First-principles data

Task: estimate the WC result for a GeSnC2(11-20) slab (space group R3m) (6.8 Å thick) (remark: doubtful: it includes the strain energy of another functional's geometry).
Answer: surface energy per unit area 0.93 J/m2

Task: estimate the r2SCAN result for In substituting for Ge (site 2 of 3) in SnGe3 (space group P-3m1) (1 in 24).
Answer: substitution energy 0.56 eV

Task: estimate the PBEsol result for a Ta_{Co}^{×} center in TaNbCo4 (space group F-43m) (supercell size: 24 atoms) (remark: doubtful).
Answer: net μ_spin per cell 0.001 μ_B and max. atomic spin moment ms 0.001 μ_B

Task: estimate the PET-OMat-S (machine-learned potential) result for Zr substituting for Sc in ScHf3 (space group P63/mmc) (1 in 6).
Answer: substitution energy 0.00 eV

Q: What does r2SCAN give for a RbSrCO3F(11-20) slab (space group P-6m2) (5.3 Å thick)?
A: The calculated energy band gap is 4.22 eV.

Q: What does PBEsol give for AlInGa2Sb4 (space group P-42m)?
A: The heat of formation is -0.09 eV atom⁻¹.

Task: estimate the PBEsol result for Be4MnRu (space group P63mc).
Answer: density of states within about 0.4 eV of the Fermi energy 0.419 states/eV per atom, near-EF spin polarization 40.64 % and max. atomic spin moment ms 2.465 μ_B

Task: estimate the PET-OMAD-S (machine-learned potential) result for Ag4Cu4ZnCd3 (space group Pmm2) (remark: doubtful: the cell and its end members may not have kept one structure).
Answer: ΔH_mix relative to AgCuCd (Imma) and AgCuZn (Imma) 1.320 meV/atom

Q: What does PET-OMAD-S (machine-learned potential) give for a cubic ZnSe(110) slab (4.0 Å thick)?
A: The surface energy per unit area is 0.33 J/m2.
In experiments on it, the surface energy is 0.6 J/m² ((110) face, fracture energy, fracture experiments).

Task: estimate the PBEsol result for an O_{F} center (1-fold site) in TlAlF4 (space group I4/mcm) (sublattice concentration 1/16) (remark: doubtful).
Answer: net μ_spin per cell 1 μ_B

Q: What does PBEsol give for a Ni_{Ti} center in SrPbHfTiO6 (space group I-4) (sublattice concentration 1/4)?
A: The cell length a is 5.598 angstrom, the c lattice constant is 8.022 angstrom, the mean dopant–neighbour distance over the 6 closest atoms is 1.899 angstrom and the change in cell volume per atom is -1.413 %.

Task: estimate the PBE result for a WGe2(001) slab (space group I4/mmm) (4.1 Å thick).
Answer: density of states within about 0.2 eV of the Fermi energy 1.242 states/eV per atom